Computed values

| Compound | Space group | Method | Result |
|---|---|---|---|
| VMoCoPt | Pmmm | DFT-r2SCAN | electrons per atom (filled shells, Pt 5d) 8.8; band centre from the Fermi level (filled shells, Pt 5d) -4.55 eV |
| Al$_{4}$Ca$_{2}$CuGe$_{2}$ | #139 | DFT-r2SCAN | bulk modulus 68 GPa |